First-principles data

formula; symmetry; theory; result; measured
orthorhombic Sc4CuC2; Cmcm; r²SCAN; "volume dependence of the magnetic moment, ∂ln m/∂ln V 0.54; bulk modulus of elasticity 108 GPa"; -
RbAsBr4; Cmcm; r²SCAN+rVV10 shifted to the HSE06 gap; "long-wavelength limit of the optical refractive index n∞ 2.70; high-frequency dielectric constant 7.29; refractive index n (λ = 589 nm) 2.24; Δn(λ → ∞) 1.186; birefringence value (Δn) at λ = 589 nm 0.077; threshold energy for direct absorption of 1 per micrometer 1.11 eV"; -
coesite (SiO2); C2/c; GW (G₀W₀@r²SCAN); calculated band gap 9.54 eV; SiO2 (amorphous, fused silica): band gap 8.9 eV
ZnSeBr; P2/m; r²SCAN+rVV10; ΔEf -0.73 eV/atom; -
Ca2Pd2ZnGa; Ibam; r²SCAN; "abs(CQ) for Pd 20.0 MHz; highest zero-field quadrupole resonance frequency of the Pd nuclei 5.80 MHz; principal component of the electric field gradient at the zinc site -1.34 ×10²¹ V/m²; electric field gradient asymmetry η at the zinc nucleus 0.26; abs(CQ) for Zn 3.94 MHz; highest zero-field quadrupole resonance frequency of the Zn nuclei 1.17 MHz"; -
rhombohedral Ba3Mo2O6N2; R-3m; r²SCAN; "slope of Eg versus pressure 4.0 meV/GPa; calculated band gap volume deformation potential -0.29 eV; calculated logarithmic volume derivative of the minimum direct bandgap 0.13 eV; bulk modulus of elasticity 72.9 GPa"; -
KLiCdO2; C2/m; r²SCAN; me* 0.42 m_0; -
orthorhombic TlSr2YCu2O7; Pmm2; r²SCAN shifted to the HSE06 gap; "refractive index at 589 nm for light polarized along a 2.60; nb(589 nm) 2.38; refractive index nc at 589 nm 2.60"; -